We ran r²SCAN on Sc$_{2}$Pt$_{2}$Au (#127) and found that its unscreened plasma energy of free electrons is 4.49 eV, its least unscreened plasma energy over polarisations is 4.09 eV, its lowest plasmon is 11.39 eV, its plasmonic quality −ε1/ε2 at 633 nm is 0.29, its sunlight absorbed by an opaque piece is 40 % and its daylight through a 10 nm film is 31 %.
We ran r²SCAN on ZrNb$_{5}$Mo$_{6}$ (#71) and found that its unscreened plasma energy of free electrons is 7.50 eV, its least unscreened plasma energy over polarisations is 6.93 eV, its lowest plasmon is 10.86 eV, its plasmonic quality −ε1/ε2 at 633 nm is 0.16, its sunlight absorbed by an opaque piece is 31 % and its daylight through a 10 nm film is 21 %.
We ran r²SCAN on Mn$_{3}$Rh$_{4}$Sn (#139) and found that its unscreened plasma energy of free electrons is 4.11 eV, its least unscreened plasma energy over polarisations is 4.00 eV, its sunlight absorbed by an opaque piece is 46 %, its daylight through a 10 nm film is 26 %, its width of hyperbolic range is 0.00 eV and its mean interband ε2 from 800 to 2500 nm is 26.
When Sr$_{2}$Pd$_{2}$Cu$_{15}$ (#166) is calculated with r²SCAN, the unscreened plasma energy of free electrons is 4.95 eV, the least unscreened plasma energy over polarisations is 4.62 eV, the lowest plasmon is 7.70 eV, the plasmonic quality −ε1/ε2 at 633 nm is 0.62, the sunlight absorbed by an opaque piece is 31 % and the daylight through a 10 nm film is 32 %.
When Sc2ZrIr3 (Cmmm) is calculated with r²SCAN, the unscreened plasma energy of free electrons is 5.19 eV, the least unscreened plasma energy over polarisations is 3.42 eV, the lowest plasmon is 13.39 eV, the plasmonic quality −ε1/ε2 at 633 nm is 0.23, the sunlight absorbed by an opaque piece is 41 % and the daylight through a 10 nm film is 32 %.
When NiCu$_{4}$Zn$_{3}$ (#71) is calculated with r²SCAN, the unscreened plasma energy of free electrons is 7.10 eV, the least unscreened plasma energy over polarisations is 5.98 eV, the lowest plasmon is 10.82 eV, the plasmonic quality −ε1/ε2 at 633 nm is 1.0, the sunlight absorbed by an opaque piece is 25 % and the daylight through a 10 nm film is 33 %.
When InBi$_{3}$ (#21) is calculated with r2SCAN+rVV10, the unscreened plasma energy of free electrons is 7.26 eV, the least unscreened plasma energy over polarisations is 6.99 eV, the lowest plasmon is 13.41 eV, the plasmonic quality −ε1/ε2 at 633 nm is 1.8, the sunlight absorbed by an opaque piece is 16 % and the daylight through a 10 nm film is 20 %.
When Y$_{6}$Sn$_{2}$TeSe$_{3}$ (#12) is calculated with r2SCAN+rVV10, the unscreened plasma energy of free electrons is 3.48 eV, the least unscreened plasma energy over polarisations is 3.11 eV, the lowest plasmon is 15.34 eV, the sunlight absorbed by an opaque piece is 59 %, the daylight through a 10 nm film is 41 % and the width of hyperbolic range is 0.00 eV.